{"formula": "TiRuRhZn", "case": "thin film exposing the (110) face, about 9 Å thick", "xc": "HISS+SOC", "E_vac − EF [eV]": 4.61}
{"formula": "Mn4Ga4AlIn3", "sg": "Imm2", "xc": "PBEsol", "remark": "not the ground state", "theoretical bandgap energy [eV]": 0.00}
{"formula": "1T-SnSe2", "sg": "P-3m1", "case": "B substituting for Sn, 1 in 9", "xc": "MS0", "remark": "doubtful: it includes the strain energy of another functional's geometry", "energy of substitution [eV]": 2.16}
{"formula": "MoAs (molybdenum monoarsenide)", "sg": "P-6m2", "case": "(11-20) surface plane, 10.0 Å film", "xc": "r2SCAN", "surface energy [J/m²]": 1.98}